aminated monoclinic HfO₂(001) (bridging NH₂: 3.8 nm⁻², bridging OH: 3.8 nm⁻²), C atom (bonded to H, N and C; one of 2 alike) of intact adsorbed pyridine, surface coverage 0.95 nm⁻² by HSE06 ΔSCF on r2SCAN+rVV10 geometries (remark: its lab check passed, but had no case like this; the surface is metastable, as it has a lower form; less sure, as electrons probably drifted into a level that the hole pulls down) → binding energy E_b of the carbon 1s level with respect to the vacuum level of the surface without adsorbates (calibrated to one measured line) 290.72 eV